Computed values

TiSiC₂ (P6₃mc) was studied in DFT-LDA (remark: doubtful: it includes the strain energy of another functional's geometry), where its ΔHf equals -0.08 eV per atom. BeSnGe₂P₄ (I4̄) was studied in hybrid DFT (HSE06), where its ΔHf equals 0.05 eV per atom. Within LAK, CsKTeBr₄I₂ (I4̄m2) is found to have a ΔHf of -1.24 eV per atom. Within hybrid DFT (HSE06), AgCuAl (Fmmm) is found to have a ΔHf of 0.00 eV per atom. GaSiP (R3m) was studied in DFT (r2SCAN), where its ΔHf equals -0.32 eV per atom. Within DFT (PBEsol), double perovskite LiBa₂ReO₆ is found to have a ΔHf of -2.45 eV per atom. Within DFT (PBEsol), ZrMo₂AlN₄ (P3m1) is found to have a ΔHf of -0.73 eV per atom. Within RPA@r2SCAN, L21 NbRu₂Al is found to have a ΔHf of -0.69 eV per atom. Within DFT (r2SCAN), Ru₃LiSi₂ (P4/mmm) is found to have a ΔHf of -0.37 eV per atom. Ta₃C₂ (P3̄m1) was studied in PET-MAD-S 1.6 (machine-learned potential), where its ΔHf equals -0.69 eV per atom. Ag2PbGeS2Se2 (C2) was studied in DFT (r2SCAN), where its ΔHf equals -0.38 eV per atom. Within MACE-MPA-0 (machine-learned potential), TiPd2Zn3 (P4mm) is found to have a ΔHf of -0.42 eV per atom. Within DFT (PBEsol), HfAu₂Cu (P4/mmm) is found to have a ΔHf of -0.33 eV per atom. Within DFT (PBEsol), K₂VI₃F (Immm) is found to have a ΔHf of -1.48 eV per atom. Within r2SCAN+rVV10, ZrSn₂SSe₅ (P3m1) is found to have a ΔHf of -0.87 eV per atom. Within DFT (PBEsol), LaNi₂Ag₃ (P6/mmm) is found to have a ΔHf of -0.10 eV per atom. Within DFT (PBEsol), Bi₂ScAlO₆ (R3) is found to have a ΔHf of -2.33 eV per atom. Within DFT (r2SCAN), InAlAsP (P222₁) is found to have a ΔHf of -0.52 eV per atom. ordered Mg₀.₅Zn₀.₅Sr (P4/mmm) was studied in MACE-MPA-0 (machine-learned potential), where its ΔHf equals -0.12 eV per atom. Within DFT (PBEsol), Ba₄N₂HBr (R3̄m) is found to have a ΔHf of -0.96 eV per atom. Within DFT (PBEsol), TiNb₂Sb (Ama2) is found to have a ΔHf of -0.37 eV per atom. Within DFT (PBEsol), TaCuSn (P63/mmc) is found to have a ΔHf of 0.09 eV per atom. Al₃Zn₅P₄ (Cm) was studied in hybrid DFT (HSE06), where its ΔHf equals 0.15 eV per atom. Within OFR2, Sc₄Sb₃Se (Cmmm) is found to have a ΔHf of -1.22 eV per atom. Ba2Ag6SnPb (Amm2) was studied in SevenNet-0 (machine-learned potential), where its ΔHf equals -0.29 eV per atom. Within rev-vdW-DF2, LiMgPtP (F-43m) is found to have a ΔHf of -0.57 eV per atom. Ca₂Sb₂O₇ (P1̄) was studied in r2SCAN+rVV10, where its ΔHf equals -2.23 eV per atom. SbS₂ (C2/m) was studied in r2SCAN+rVV10 (remark: doubtful: it includes the strain energy of another functional's geometry), where its ΔHf equals -0.31 eV per atom. Within RPA@r2SCAN, Pt₂Ga₂Al (P3̄m1) is found to have a ΔHf of -0.77 eV per atom. Within hybrid DFT (HSE06), CuAgCdSnS₂Te₂ (C2) is found to have a ΔHf of -0.37 eV per atom. Within hybrid DFT (HSE06), La₃Sn (I4/mmm) (remark: doubtful: it includes the strain energy of another functional's geometry) is found to have a ΔHf of -0.47 eV per atom. Within MS0, H₄PbNCl₃ (R3) is found to have a ΔHf of -0.82 eV per atom.